Computed values

InBAl2P4 in P3m1; PET-MAD-S 1.6 (machine-learned potential); ΔEf: -0.31 eV/atom
SnSSe, sheet, +1% biaxial strain in its plane; PBEsol (remark: without LO-TO splitting); highest optical phonon frequency at Γ: 320 1/cm
B1 TaC; PET-OMAD-S (machine-learned potential) (remark: without LO-TO splitting); highest optical phonon frequency at Γ: 565 1/cm
ordered Cd0.875Zn0.125Te in P3m1; PET-OMat-S (machine-learned potential); C44: 11.72 GPa; ν (Hill average): 0.329; polycrystalline P-wave velocity: 3.085 km/s; isotropic aggregate VS: 1.559 km/s; θD^el: 158.3 K